Simulation summary

According to PET-MAD-S 1.6 (machine-learned potential), AlCuTi₂ (Pmmm, orthorhombic) has a polycrystalline shear modulus in the Voigt-Reuss-Hill approximation of 58.05 GPa, a modulus of elasticity (Hill average) of 149.2 GPa, a ν_VRH of 0.285, a polycrystalline P-wave velocity of 6.095 km/s, a transverse acoustic velocity vT in polycrystalline form of 3.341 km/s and a Debye temperature from elastic constants of 451.0 K.